Formula  Case  Method  Remark  Result
Ni substituting for Al at the coincidence interface of NiAl(110) with two sheets of graphene  substituting on the most open Al site, one antisite atom per 1.04 nm², matched at 9:20 surface cells, rotated by 30°, graphene strained by 0.8% and -1.2%  r2SCAN+rVV10  not checked against measurements; an idealized interface, with no sites tried inside the graphene  solute binding energy relative to a substitutional site in bulk NiAl, negative if bound 0.52 eV
lone Ru ad-atom directly on GaN(101̄0), with no layer in between  -  r2SCAN+rVV10  -  nearest-neighbor N distance at the saddle point of the minimum-barrier hop 1.97 Å; transition-state height above the clean surface's topmost atom, for the lowest-barrier hop 1.72 Å; net atomic charge from Bader analysis at the saddle of the easiest hop 0.21 e; adatom spin moment magnitude (Hirshfeld) at the lowest-barrier hopping saddle point 1.89 μB
A-type La₂O₃  Zn incorporated on the La sublattice, net spin 1 μB at charge 0 and 0 μB at charge -1  HSE06  the same atoms are lower as another defect  offset ΔQ of the potential energy curve minima for charge states 0 and -1 3.64 amu^½ Å; maximum displacement of any atom between the q = 0 and q = -1 geometries 0.25 Å
vacant O site near the boundary between non-crystalline Al₂O₃ and non-crystalline SiO₂  2.1 Å into the amorphous Al2O3 from interface 2, at a site bonded to 3 Al, Fermi level at the VBM of amorphous Al2O3, against O2 molecules  HSE06  one site in one model; not checked against measurements  ΔH_f (q = 0) 5.52 eV; ΔH_f (q = -1) 10.69 eV; ΔH_f (q = -2) 15.85 eV
Mo(110) (clean surface)  reaction BuSH → C4H9S* + H* (by C-H scission; BuSH = butanethiol), 1.12 nm² cell  rev-vdW-DF2//r2SCAN+rVV10  r2SCAN+rVV10 missed its lab check on barriers  barrier height measured from the adsorbed state 0.63 eV; saddle-point energy relative to the isolated reactants -1.22 eV
a-HfO₂ slab with 6.7 surface OH per nm²  tetrakis(dimethylamido)hafnium adsorbed on a full inhibitor layer of CF3COOH (bound by CF3COOH + OH* → C2O2F3* + H2O; 4.2 per nm²), less one molecule per cell,, 1.19 nm² cell  transition-state theory on optB88-vdW//r2SCAN+rVV10  not checked against measurements; one patch of a glass that a learned potential made; with estimated vibrations  Arrhenius activation energy E_a,des for desorption of the intact molecule, T = 250 °C 1.08 eV; log10 k_des (k_des in s⁻¹) for desorption of the intact molecule at 150 °C 6.2; log10 k_des (k_des in s⁻¹) for desorption of the intact molecule at 250 °C 8.7; log10 k_des (k_des in s⁻¹) for desorption of the intact molecule at 350 °C 10.4
thermal ALD of Ir on Ir(111) from Ir(C2H4)2(acac), then chd  doses: 10 Pa for 2 s then 100 Pa for 10 s, with 5 s purges, acac: acetylacetonate, chd: 1,3-cyclohexadiene  a mean-field microkinetic model on r2SCAN+rVV10//rev-vdW-DF2 (worse than guessing on published processes)  this model missed its lab check; the model has no sink for the precursor's carbon, so any that stays limits growth; no growth of Ir, with solid C favoured; that may be false, as this functional puts deposition too far uphill  net Ir growth per cycle at 400 °C 0.00 atoms/nm²
Ga₂O₃ in the amorphous state  O atom (bonded to 4 Ga; 3.18 Å from the defect) at interstitial H (charge -1; as H on metal; nearest metals Ga at 1.6 Å, Ga at 2.8 Å, Ga at 2.9 Å, Ga at 3.0 Å and Ga at 3.2 Å)  r2SCAN  such values missed their lab check; a learned potential made the glass; usually not the lowest form at this charge  ¹⁷O C_Q -2.45 MHz; electric field gradient asymmetry parameter 0.85